{"compound": "amorphous Si3N4 surface with 4.3 NH2 nm⁻² and 4.3 NH nm⁻²", "system": "reaction N-H* + SiMe2(NMe2)2 → N-SiMe2(NMe2)* + HNMe2 (SiMe2(NMe2)2 = bis(dimethylamino)dimethylsilane), 1.16 nm² supercell", "method": "r²SCAN+rVV10", "remark": "its edge-sharing tetrahedra may be unusually reactive; one patch of a glass that a learned potential made; the slab has a lower form", "length of the Si-N bond created by the reaction, measured in the product [Å]": 1.75}